First-principles data

the aqueous oxidation of the Si-Si bond of SiF3-SiH2PH2 (a cluster model of phosphorus-doped silicon) by H2O2, 3 further explicit waters, etchant at 1 mol/L, multistep oxidation by ωB97M-V/SMD//B3LYP-D4 (remark: this method missed its lab check) -> ΔE_el(separated reactants → product complex) -590.2 kJ mol⁻¹
aqueous Zr-O scission with H3PO4 as the etching species (Zr(OH)2F-OZr(OH)3 cluster for ZrO2), 3 additional explicit waters, etchant concentration 1 mol/L, via initial coordination of the entering group to the metal by ωB97M-V/SMD//B3LYP-D4 (remark: this method missed its lab check; includes the metal's uptake of water; the metal may hold too few waters; forms with a further bridge, which can be much lower, were left out) -> ΔE_el(separated reactants → product complex) -195.5 kJ mol⁻¹
aqueous Si-O scission with H3PO4 as the etching species (Si(OSiH3)F2-OSiH3 cluster for SiO2), 2 extra explicit H2O, [etchant] = 1 M, associative pathway by ωB97M-V/SMD//B3LYP-D4 (remark: this method missed its lab check) -> ΔE_el(separated reactants → product complex) -25.3 kJ mol⁻¹
aqueous cleavage of the Si-H bond of Si-H at a corner of a ten-atom cage cut from silicon and capped with H, as on a (111) face (a cluster model of silicon) by NH2O⁻, 3 extra explicit H2O, [etchant] = 1 M, associative pathway by ωB97M-V/SMD//B3LYP-D4 (remark: this method missed its lab check) -> ΔE_el(separated reactants → product complex) -30.4 kJ mol⁻¹
In–O bond cleavage in the indium silicate cluster model In(OH)2(H2O)–OSi(OH)3 by HF with H3O⁺ in aqueous solution, pathway with the new ligand coordinating to the metal first, 3 additional explicit waters, preformed etchant complex at 1 mol/L by ωB97M-V/SMD//B3LYP-D4 (remark: this method missed its lab check; includes the metal's uptake of water; the metal may hold too few waters; forms with a further bridge, which can be much lower, were left out) -> ΔE_el(separated reactants → product complex) -182.8 kJ mol⁻¹
aqueous Si-Ge scission with HF as the etching species (Si(OH)3-Ge(GeH3)3 cluster for SiGe), 3 extra explicit H2O, [etchant] = 1 M, associative pathway by ωB97M-V/SMD//B3LYP-D4 (remark: this method missed its lab check) -> ΔE_el(separated reactants → product complex) -147.1 kJ mol⁻¹
Si-H bond cleavage of cluster Si(CH3)3-H (H-rich SiC or SiCO model) by OH⁻(aq), 3 extra explicit H2O, [etchant] = 1 M, associative pathway by ωB97M-V/SMD//B3LYP-D4 (remark: this method missed its lab check) -> ΔE_el(separated reactants → product complex) -99.1 kJ mol⁻¹